Simulation summary

ordered Cd0.75Hg0.25S0.5Se0.5 in R3m, no. 160, (10-10) plane strained biaxially by +2%; PET-MAD-S 1.6 (machine-learned potential); volume 27.8 Å³ per atom
TaZrCN in P63mc; DFT (r2SCAN); volume 11.9 Å³ per atom
IST in Immm, no. 71, at 1 GPa; HISS+SOC; volume 28.3 Å³ per atom
PbBrI in R-3m, +1% biaxial strain in the (0001) plane; PET-OMAD-S+D3(BJ) (machine-learned potential); volume 35.4 Å³ per atom